Calculated properties

At the r²SCAN level, Ba2GeTe4 (P2_1/m, #11) shows a net spin moment of 0.00 μ_B/atom. According to r2SCAN+rVV10, TaTl3S4 (I-43m, #217) has a net spin moment of 0.00 μ_B/atom. According to r2SCAN+rVV10, PaNa3Te4 (I-43m, #217) has a net spin moment of 0.00 μ_B/atom. According to r²SCAN, eta-manganese(II) nitride has a net spin moment of 0.00 μ_B/atom. At the r²SCAN level, Nb3PdAu (I4mm) shows a net spin moment of 0.00 μ_B/atom. At the r²SCAN level, WAsSe (Amm2, #38) shows a net spin moment of 0.00 μ_B/atom. At the HSE06 level, ZnCuSb (F-43m, #216) shows a net spin moment of 0.00 μ_B/atom. According to r²SCAN, WC-type zirconium monosulfide has a net spin moment of 0.00 μ_B/atom. At the r²SCAN level, Cs2TiOF4 (P4mm) shows a net spin moment of 0.00 μ_B/atom. According to r²SCAN, Ti4NbTc (C2/m) (remark: the magnetic order is undecided) has a net spin moment of 0.13 μ_B/atom. At the PBEsol level, A15 PtV3 shows a net spin moment of 0.00 μ_B/atom. According to r2SCAN+D4, Y2Se3 (Cmcm) has a net spin moment of 0.00 μ_B/atom. According to r²SCAN, Ti2Cr3CN4 (R-3m, #166) (remark: the magnetic order is undecided) has a net spin moment of 0.00 μ_B/atom. According to PBE, BaSbSe2I (Cmcm, #63) has a net spin moment of 0.00 μ_B/atom. According to PBE, ZnBeCu2 (P4/mmm, #123) has a net spin moment of 0.00 μ_B/atom. According to r2SCAN+rVV10, CuAg4I4Br (P2_1, #4) has a net spin moment of 0.00 μ_B/atom. At the PBEsol level, Li3NaCsCl5 (Pm, #6) shows a net spin moment of 0.00 μ_B/atom. At the r²SCAN level, GaPdRhTi (F-43m, #216) shows a net spin moment of 0.00 μ_B/atom. According to r²SCAN, ZnCaNCl (Cmcm, #63) has a net spin moment of 0.00 μ_B/atom. At the r²SCAN level, CuZnAl (F-43m) shows a net spin moment of 0.00 μ_B/atom. According to r²SCAN, Ca2OsH6 (Fm-3m) has a net spin moment of 0.00 μ_B/atom. According to r²SCAN, Re2HfO9 (P-4m2, #115) has a net spin moment of 0.00 μ_B/atom. According to r2SCAN+rVV10, Be2(BO3)(OH)·H2O (P1, #1) has a net spin moment of 0.00 μ_B/atom. At the rev-vdW-DF2 level, LiB2N2I (Imm2, #44) shows a net spin moment of 0.00 μ_B/atom. According to r²SCAN, Ca2Mg3Al (P63/mmc) has a net spin moment of 0.00 μ_B/atom. At the r²SCAN level, r-BS (R-3m) shows a net spin moment of 0.00 μ_B/atom. At the PBEsol level, Li7Ba2Pd (R3m) shows a net spin moment of 0.00 μ_B/atom. At the r²SCAN level, NpNa3K2O6 (C2/m, #12) shows a net spin moment of 0.00 μ_B/atom. According to PBEsol, RhTc (R-3m, #166) has a net spin moment of 0.00 μ_B/atom. At the r²SCAN level, VNaO2F2 (P2_1, #4) shows a net spin moment of 0.00 μ_B/atom. According to r2SCAN+rVV10, Hg2MgCl2 (P-3m1, #164) has a net spin moment of 0.00 μ_B/atom. At the r²SCAN level, lithium perrhenate (LiReO4) (Fd-3m, #227) shows a net spin moment of 0.00 μ_B/atom.